CaInGeH (space group P3m1) was studied in HISS, where its computed direct band gap equals 1.888 eV.
CuHg2AlSe4 (space group I-42m) was studied in r2SCANh+SOC, where its computed direct band gap equals 0.779 eV.